DFT results

crystal & symmetry & system & method & remark & result \\
\hline
otherwise H-passivated (110) surface of Si & - & band of the bend of SiH bonded to three Si (6 modes per cell) at the reacting site after the step SiHCl3(g) → SiHCl2* + Cl* (at two bonded surface atoms (bare Si and bare Si)), 1.3 nm² cell & r²SCAN+rVV10 & not checked against measurements; the product may have lower forms & infrared intensity (per cell, field normal to the surface) 2.9 km/mol \\
polar orthorhombic ZrO$_2$ containing Ce on 12.5% of the cation sites in a planar arrangement, adjacent cation planes normal to the a axis being filled in turn & - & stress-free, Zr28Ce4O64 cell, single domain, axis 1 the long one and 3 along the polarization as counted from fluorite & LDA & not checked against measurements & piezoelectric constant e33 -2.41 C/m²; piezoelectric constant e31 -1.17 C/m²; piezoelectric constant e32 -1.99 C/m²; piezoelectric constant e15 -0.12 C/m²; piezoelectric constant e24 0.79 C/m² \\
alpha-Al2O3 & R-3c & La on Al's site next to Y on Al's site, charge +2, spin 1, about C1 symmetry, nucleus: O with 2 Al at 1.88 to 1.95 Å, 1 O at 2.14 Å, 1 La at 2.22 Å and 1 Y at 2.26 Å, 6.04 Å from the atom with the most spin & r²SCAN on HSE06 geometries & in a test radical the isotropic part was over 25% off the all-electron value & isotropic ¹⁷O hyperfine coupling a -43.0 MHz; axial ¹⁷O hyperfine coupling b (A∥ = a + 2b) -31.6 MHz \\
zinc-blende GaAs & F-43m & Ga on As's site, net spin 1 μB at charge -1 and 0 μB at charge -2 & DD-r²SCAN + one-dimensional multiphonon theory with HSE06 coupling & from an extrapolated curve; other routes probably dominate; such values missed their lab check badly, and real capture can be far faster & direct multiphonon capture cross-section at 300 K (hole capture at charge -2) 3e-20 cm² \\
cubic indium oxide & - & In-site Tc, charge +3, spin 1/2, on the In site with 6 O at a mean 2.19 Å, about C2 symmetry, nucleus: O with 1 Tc at 1.78 Å and 1 In at 2.40 Å, 1.78 Å from the atom with the most spin, mean of 2 alike & HSE06 & the sign means little, as η is near 1 & quadrupole coupling eQVzz/h of ¹⁷O -3.46 MHz; field-gradient asymmetry η 0.91 \\
Si–N bond scission by N(CH$_3$)$_4$⁺/OH⁻ in water for the Si(NH$_2$)F$_2$-NHSiH$_3$ cluster model of silicon nitride & - & 3 further explicit waters, etchant at 1 mol/L, its parts already together, associative path & PBE0-D3(BJ)/SMD//B3LYP-D4 & this method missed its lab check; the change with temperature is unreliable; ωB97M-V's Si-N barriers are far below those from measured etch rates & log10 of the Eyring rate per bond in s⁻¹ (80 °C, 1 mol/L of preassociated etchant) 5.3 \\
Pt diffusion along the coincidence interface of Cu(111) with Ta-terminated WC-type TaN(0001) & - & matched at 4:3 surface cells, rotated by 30°, TaN strained by -0.6% and -0.6% & GGA-PBEsol & the same calculation in r2SCAN missed its lab check; an idealized interface & segregation energy from its most stable site in bulk Cu (negative if bound) -0.43 eV \\
F-terminated m-ZrO$_2$($\bar{1}$11) (18.0 F nm⁻²) & - & ligand transfer F* + HCOOH → HCOO* + HF, which hands HCOO to a top Zr atom (originally bonded to 5 F and 3 O), 1.33 nm² cell & HSE06-D3(BJ)//r²SCAN+rVV10 & not checked against measurements; the product has a lower form; the starting site has a lower form; the surface is metastable, as it has a lower form & reaction energy (from the separated reactants to the separated products) 0.20 eV; desorption energy of the gaseous product 0.51 eV \\
clean MgO(100) after replacing O with 2 F at 8.5 nm⁻² & - & recoil ejection of MgF from the surface, kick along the outward normal to the group MgF as a whole with ligands that it shared with its neighbours, which has 3 Mg-F, 1 Mg-O and 1 F-Mg bonds to the surface and whose Mg is outermost, 1.41 nm² cell at 0 K, one trajectory after a recoil of 9.7 eV, the departing fragment being the kicked atoms with any ligands that hung on them, less any that have broken away & r²SCAN molecular dynamics & - & greatest force pulling the departing fragment back 3.66 eV/Å; rise of the departing fragment at the greatest force 1.13 Å \\
reaction CoCp2* → Co(cyclo[CCHCHCHCH])(Cp)* + H* on Co/Si-terminated CoSi(100) precovered with 1.9 (Cp) per nm² & - & 1.56 nm² cell & r²SCAN+rVV10//rev-vdW-DF2 & the same calculation in rev-vdW-DF2 missed its lab check on clean surfaces' barriers; the energy of spin polarization is rev-vdW-DF2's; the slab's lower magnetic state isn't used & activation barrier from the adsorbed reactant 0.10 eV \\
bare Ag(111) & - & ordered monolayer of the sulfonic acid C8H18O3S (R-SO3H → RSO3* + ½ H2, R = octyl) & rev-vdW-DF2 & not checked against measurements; a small difference, which magnifies errors & reaction energy per added molecule (on going from 3.47 to 3.97 per nm², negative if favourable) -1.7 eV; reaction energy per added molecule (on going from 3.97 to 4.63 per nm², negative if favourable) -1.5 eV \\
[Pt(C$_3$H$_3$O$_4$)(H$_2$O)$_3$]⁺ cation in water & - & square planar, singlet, ligand bound by 1 carboxyl O, protonated at carboxyl O; ligand, in any protonation state: malonate & B3LYP-D4/C-PCM with 12 explicit outer waters & - & mean bond length from Pt to the ligand's carboxyl O 2.014 Å; mean bond length from Pt to water 2.046 Å; number of hydrogen bonds donated to the outer waters 6; number of hydrogen bonds accepted from the outer waters 3 \\